First-principles data

| Formula | Case | Method | Remark | Result |
|---|---|---|---|---|
| O₂/Cl/Si₀.₅Ge₀.₅(100)-(2×1) with 1 ML Cl, i.e. one Cl per surface dimer atom | associative (non-dissociative) adsorption at 0.82 nm⁻² | rev-vdW-DF2//r²SCAN+rVV10 | not checked against measurements; one random arrangement of the alloy; at best metastable, as a reacted form is lower in r2SCAN+rVV10; a bond of the surface opens | adsorption energy (negative if bound) -1.03 eV |
| low-density non-crystalline InGaZnO₄ (mass density 5.24 g/cm³) | O atom (bonded to 2 In, 1 Ga and 1 Zn; 2.90 Å from the defect) at an O vacancy holding two H (charge +2; as one H on metal and a hydroxyl; the missing O was bonded to 2 In and 2 Zn; nearest metals In at 2.0 Å, In at 2.2 Å, Zn at 2.2 Å, Zn at 2.3 Å and Ga at 3.4 Å) | HSE06 on r²SCAN geometries | such values missed their lab check; a learned potential made the glass | quadrupole coupling C_Q of ¹⁷O 1.89 MHz |